According to LDA, w-AlN:B with B at 4.17% of cation sites ((0001) film at +1% biaxial strain, one quasi-random Al46B2N48 cell, lowest unconstrained path found for polarization reversal in 48 formula units) (remark: not checked against measurements) has a ferroelectric switching energy barrier of 83.9 meV per formula unit.
According to ωB97M-V//ωB97X-D3(BJ), the gas-phase electron-impact dissociative ionization MnOCl₂ + e⁻ → O⁺ + MnCl₂ + 2e⁻ (remark: not checked against measurements; the double hybrid and the other functionals disagree) has a 0 K thermochemical threshold energy of 15.92 eV.